Calculated properties

Crystal; Symmetry; System; Method; Remark; E_f [eV per atom]
InGa₃Se₃S; P3m1, trigonal; -; vdW-DF; doubtful: it includes the strain energy of another functional's geometry; -0.58
Zn₄SSe₂Te; Cm, monoclinic; -; LDA; -; -0.55
MgInGe; F-43m; -; PBE; -; 0.01
GeSc₂Se₂Te₂; Imm2, orthorhombic; -; rev-vdW-DF2; -; -1.02
Ta₃Nb₃Pb₂ intermetallic; Pmm2, orthorhombic; -; MACE-MPA-0 (machine-learned potential); -; 0.16
LiAgSn₂ intermetallic; P3̄m1, trigonal; -; PBE; -; -0.10
TlAgNiF4; I4mm; -; PBE; doubtful: it includes the strain energy of another functional's geometry; -1.43
InTaO₂S₂; Cmmm, orthorhombic; -; AM05; doubtful: it includes the strain energy of another functional's geometry; -1.33
Cd₄SSeTe₂; P3m1, trigonal; P3m1-type order, 30% pairs of dissimilar atoms; SevenNet-l3i5 (machine-learned potential); -; -0.52
NbSiGeC; R3m, rhombohedral; -; WC; -; 0.31
Mo6PbSe4S4; P-1; -; r2SCAN; doubtful: it includes the strain energy of another functional's geometry; -0.72
C3Si2; R3m; -; PET-OMat-S (machine-learned potential); -; 0.44